{"compound": "CaOs2Si2", "space_group": "I4/mmm", "method": "DFT-PBE", "ΔHf [eV per atom]": -0.51}
{"compound": "Mo5CoB4", "space_group": "P4/m", "method": "DFT-PBE", "shear modulus [GPa]": 164, "Young's modulus of elasticity [GPa]": 416}
{"compound": "Tl3Bi2O4Br3", "space_group": "P4/mmm", "method": "r2SCANh", "net magnetization [Bohr magnetons per atom]": 0.00}
{"compound": "Bi2MnO4", "space_group": "P2_1", "method": "DFT-HSE06", "computed Eg^dir [eV]": 2.38}
{"compound": "CuCr2S4", "space_group": "P2/m", "expt.": "CuCr2S4 (normal spinel, Fd-3m): saturation moment per atom = 0.654 μB", "method": "DFT-PBE", "net magnetization [Bohr magnetons per atom]": 0.00}
{"compound": "CsNbMoTcS3", "space_group": "P2_1/m", "method": "r2SCAN+rVV10", "mass per unit volume [g/cm3]": 5.19, "crystal binding energy relative to isolated atoms [eV per atom]": 5.26, "D(EF) [per eV per atom]": 0.101}
{"compound": "Li3LaO3", "space_group": "R-3", "method": "HSEsol", "net magnetization [Bohr magnetons per atom]": 0.00}
{"compound": "LaBi2", "space_group": "Pnma", "method": "r2SCAN+rVV10", "ΔHf [eV per atom]": -0.86}
{"compound": "4H-BaCrO3", "space_group": "P6_3/mmc", "method": "DFT-r2SCAN", "mass per unit volume [g/cm3]": 6.16, "energy relative to competing phases [meV/atom]": 41, "crystal binding energy relative to isolated atoms [eV per atom]": 5.45, "D(EF) [per eV per atom]": 0.64}
{"compound": "CaMg2As2", "space_group": "P-3m1", "method": "an optimally tuned hybrid (PBE-based)", "tuned fraction of short-range exact exchange [%]": 30.7, "spread Ω of the Wannier function used in the optimal tuning [Å²]": 3.24}
{"compound": "C3Se2Cl4", "space_group": "P2_1/m", "method": "r2SCAN+rVV10", "cell volume per atom [A^3/atom]": 21.1}
{"compound": "LiFeI4", "space_group": "I-4", "method": "r2SCAN+rVV10", "maximum local magnetic moment [μB]": 3.71, "magnetisation μ0M [T]": 0.00, "E(lowest non-FM order) − E(FM) [meV per magnetic atom]": -16.3}
{"compound": "ordered Cs0.5Na0.5SrCl3", "space_group": "Pmn2_1", "method": "r2SCAN+rVV10", "ΔHf [eV per atom]": -2.60}
{"compound": "Li2Ba2BeSi5O14", "space_group": "P2", "method": "DFT-r2SCAN", "ΔHf [eV per atom]": -3.03}
{"compound": "LiCrW2O8", "space_group": "P2", "method": "DFT-r2SCAN", "maximum local magnetic moment [μB]": 2.38, "magnetisation μ0M [T]": 0.00, "E(lowest non-FM order) − E(FM) [meV per magnetic atom]": -7}
{"compound": "Pd2ZrGa", "space_group": "P6_3/mmc", "method": "DFT-PBE", "ΔHf [eV per atom]": -0.75}